Computed values

the CsCl-type RuAl Σ75 (3 -4 0)/(2 -11 10) asymmetric grain boundary (52.2°) decorated with C interstitials (site at rank 2 of 125 in descending stability according to a machine-learned interatomic potential, solute atoms per area 0.75 nm⁻²) was studied in DFT-r2SCAN, where its shortest C-Ru distance equals 1.95 Å, its Bader charge of the C solute equals -1.37 e and its Voronoi volume of the C solute equals 8.2 Å³.

Within DFT-r2SCAN, C at the (10-11)[1-210] symmetric tilt grain boundary in hcp Ru (interstitial dopant, areal concentration 7.6×10¹⁸ m⁻²) (remark: the solute changed the boundary's structure) is found to have a shortest C-Ru distance of 1.93 Å, a Bader charge of the C solute of -0.74 e and an expansion normal to the boundary, relative to the clean one of 0.40 Å.